Computed values

With r2SCAN, we obtain for Ga5P3As2 (C2, #5) ((010) biaxial strain, ε = -2%) a hole mass (harmonic mean over directions) of 0.199 m_e, an energy relative to the unstrained cell of 7.757 meV/atom and a mean in-plane stress, positive in tension of -2.976 GPa.
Calculations on C8H6Br4 (P-1, #2) with LDA yield a hole mass (harmonic mean over directions) of 2.132 m_e.
With PBEsol, we obtain for Sr2GeO2Te2 (C2/m) a hole mass (harmonic mean over directions) of 0.342 m_e.
Calculations on SrBi2O4 (C2/m, #12) (under an applied pressure of 2 GPa) with rev-vdW-DF2 (remark: doubtful) yield a hole mass (harmonic mean over directions) of 1.694 m_e.
Calculations on MgSnS3 (R-3, #148) with r²SCAN+D3(BJ) yield a hole mass (harmonic mean over directions) of 0.811 m_e.
Calculations on Sc2TiO5 (Cmcm) (+2.4% biaxial strain in the (001) plane, other dimensions held) with PBEsol (remark: doubtful) yield a hole mass (harmonic mean over directions) of 1.444 m_e.
With r²SCAN+D3(BJ), we obtain for ZrPt3S8 (P-3m1, #164) a hole mass (harmonic mean over directions) of 1.496 m_e.
Calculations on CO2 (P42/mnm) (at 1 GPa) with LDA (remark: doubtful) yield a hole mass (harmonic mean over directions) of 2.563 m_e.
With GFN1-xTB (tight binding), we obtain for B4P3As (I-42m, #121) a hole mass (harmonic mean over directions) of 0.227 m_e, a shear modulus (Hill average) of 132.8 GPa, a Young's modulus (Hill average) of 311.6 GPa, an elastic constant C11 of 297.1 GPa and an elastic constant C12 of 89.69 GPa.
With PBEsol, we obtain for AgC2N3 (Pnma, #62) ((100) biaxial strain, ε = +1.2%) (remark: doubtful) a hole mass (harmonic mean over directions) of 1.234 m_e.
Calculations on AgC6F5 (Cmcm, #63) (sheared by +1.12% between the [001] and [100] axes) with GLLB-SC yield a hole mass (harmonic mean over directions) of 1.267 m_e.
With HSE06+D3, we obtain for SiP2O6F2 (P-3, #147) ((0001) biaxial strain, ε = +0.75%) (remark: doubtful) a hole mass (harmonic mean over directions) of 2.530 m_e.
With PBEsol, we obtain for ZrTiS4 (I-4) a hole mass (harmonic mean over directions) of 2.035 m_e.
Calculations on RbCdBiBr6 (P312, #149) with LDA (remark: doubtful: it relaxed to a cell whose proportions differ from the given one's by over 8%) yield a hole mass (harmonic mean over directions) of 2.410 m_e.
Calculations on InAl3AsSb3 (Amm2) with r²SCAN+D3(BJ) yield a hole mass (harmonic mean over directions) of 0.176 m_e and a median energy of the optical transitions of 3.954 eV.
With LDA, we obtain for OF2 (Pnma) (at 4 GPa) (remark: doubtful) a hole mass (harmonic mean over directions) of 3.449 m_e.
Calculations on H4SnNCl3 (R3, #146) (with the lattice vectors of H4SnNBr3) with r2SCAN yield a hole mass (harmonic mean over directions) of 0.696 m_e.
With r2SCAN, we obtain for Rb2BaIrO4 (P-4m2, #115) (remark: doubtful) a hole mass (harmonic mean over directions) of 4.729 m_e.
Calculations on BaSr3SeTe3 (Amm2, #38) with GLLB-SC yield a hole mass (harmonic mean over directions) of 0.472 m_e.
Calculations on RbAgSiCl6 (P312, #149) with HSE06 (remark: doubtful) yield a hole mass (harmonic mean over directions) of 4.457 m_e.
Calculations on CsMnBr3 (P63/mmc, #194) ((0001) biaxial strain, ε = -2%) with r2SCAN (remark: not the ground state; doubtful) yield a hole mass (harmonic mean over directions) of 1.123 m_e.
Calculations on cubic PbHfO3 with LDA yield a hole mass (harmonic mean over directions) of 0.448 m_e.
With rVV10, we obtain for C4H4FN3O (P21/c) a hole mass (harmonic mean over directions) of 2.865 m_e.
Calculations on Mg4SnSiO8 (P3m1, #156) (-2% axial strain in the [1-100] direction) with PBEsol yield a hole mass (harmonic mean over directions) of 3.658 m_e, an energy relative to the unstrained cell of 1.681 meV/atom and a uniaxial stress, positive in tension of -2.429 GPa.